rev-vdW-DF2 predicts that the reaction CH₂OH* → CH₂* + OH* on Al-terminated D0₂₃-ZrAl₃(110) has a TS C···O distance (bond cleavage) of 2.25 Å, an abs(ν_imag) at the TS, rigid slab of 238 cm^-1, a Bader charge on the adsorbate in the transition state (net) of -1.35 e and a ZPE correction to the forward barrier of -0.12 eV.
rev-vdW-DF2 gives HCOOH(ads) → HCO(ads) + OH(ads) on Cl-covered Ru(0001), initial Cl coverage 5.9 atoms nm⁻² (A = 1.02 nm²) (remark: the barrier may be too high, as the path starts above the reactants' lowest state) a TS C···O distance (bond cleavage) of 2.04 Å, an abs(ν_imag) at the TS, rigid slab of 227 cm^-1, a Bader charge on the adsorbate in the transition state (net) of -0.67 e and a ZPE correction to the forward barrier of -0.07 eV.